Mo$_{2}$Re$_{2}$S$_{5}$Te$_{3}$ in Pm / vdW-DF2 / average DOS within approximately ±0.4 eV of the Fermi level 0.427 states/eV per atom
TiCl$_{3}$ in C2/c, neutral missing Cl atom (site 1 of 3), 32 atoms per supercell / rVV10 / average DOS within approximately ±0.4 eV of the Fermi level 0.557 states/eV per atom / spin polarization near E$_{F}$ 84.06 % / net magnetic moment of the simulation cell (spin only) 9 Bohr magnetons / largest on-site spin moment 1.084 Bohr magnetons
AgCu$_{2}$ in C2/m, neutral Cu-on-Ag antisite (12-fold site), 36 atoms per supercell / HSE12s / average DOS within approximately ±0.4 eV of the Fermi level 0.240 states/eV per atom
Au$_{4}$Cu in C2/m, neutral Au-on-Cu antisite, 30 atoms per supercell / r2SCAN / average DOS within approximately ±0.4 eV of the Fermi level 0.271 states/eV per atom
ZnInSn in F$\bar{4}$3m, Al dopant on a Zn site, substitution level 1/8 / HSE06 / average DOS within approximately ±0.4 eV of the Fermi level 0.412 states/eV per atom
ZrNi$_{2}$Si$_{2}$ in I4/mmm, Ga dopant on a Si site, 10% Ga-doped / mTASK / average DOS within approximately ±0.4 eV of the Fermi level 0.551 states/eV per atom
Ti$_{3}$Cu$_{4}$Si$_{2}$ in P$\bar{6}$2m, neutral Ti-on-Cu antisite (12-fold site), 27 atoms per supercell / vdW-DF2 / average DOS within approximately ±0.4 eV of the Fermi level 0.654 states/eV per atom
Sc$_{2}$HfB$_{6}$ in P6/mmm, neutral missing Sc atom, 27 atoms per supercell / WC / average DOS within approximately ±0.4 eV of the Fermi level 0.241 states/eV per atom
Sr$_{2}$CaAu$_{2}$ in P4/mbm, neutral Sr-on-Ca antisite, 40 atoms per supercell / HISS / average DOS within approximately ±0.4 eV of the Fermi level 0.487 states/eV per atom
Mg3ScNi4 in P4/mmm, neutral Ni vacancy (next to 8 Mg and 6 Ni), 32-atom cell / PBEsol (remark: doubtful: the average over energy may be far from the value at the Fermi level itself, and can even change the other way) / average DOS within approximately ±0.4 eV of the Fermi level 0.536 states/eV per atom
Mn$_{6}$GeSi in Pm$\bar{3}$ / r2SCAN (remark: doubtful: the run may have ended in a false, metastable or unconverged electronic or spin state) / average DOS within approximately ±0.4 eV of the Fermi level 0.964 states/eV per atom / spin polarization near E$_{F}$ 42.04 % / largest on-site spin moment 1.846 Bohr magnetons
NiNbGe$_{2}$ in P4/nmm, neutral missing Ge atom (4-fold site), 32 atoms per supercell / HSE06 / average DOS within approximately ±0.4 eV of the Fermi level 0.348 states/eV per atom / spin polarization near E$_{F}$ -10.99 % / largest on-site spin moment 0.575 Bohr magnetons
TaPd$_{5}$Ag$_{2}$ in Fmmm / PBEsol / average DOS within approximately ±0.4 eV of the Fermi level 0.437 states/eV per atom
Ta5W2 in R-3m, neutral W-on-Ta antisite (next to 7 Ta and 1 W), 28-atom cell / HSE06 / average DOS within approximately ±0.4 eV of the Fermi level 0.717 states/eV per atom
Hf$_{2}$TaNbC$_{4}$ in I4/mmm, neutral missing Hf atom, 32 atoms per supercell / mBEEF / average DOS within approximately ±0.4 eV of the Fermi level 0.263 states/eV per atom
Sc$_{2}$Ti$_{2}$N$_{3}$ in P$\bar{1}$ / HSE06 / average DOS within approximately ±0.4 eV of the Fermi level 0.283 states/eV per atom